First-principles data

HSE run on GaAs, vanadium atom occupying a gallium lattice site, charge -1, spin 3/2, about C3v symmetry, nucleus: As with 4 Ga at 2.44 to 2.45 Å, 6.08 Å from the atom with the most spin, mean of 3 alike finished: quadrupole coupling constant e²qQ/h of ⁷⁵As = -7.87 MHz, EFG asymmetry parameter η = 0.04, Voronoi atomic spin population ρ = 0.001 electrons, s-orbital spin population in the atom's PAW sphere = 0.001 electrons, local p-channel spin population (PAW-sphere projection) = -0.001 electrons